Simulation summary

Task: estimate the DFT (PBEsol) result for HfZrGe2Si2N8 (Pm).
Answer: electron band mass 0.39 m_e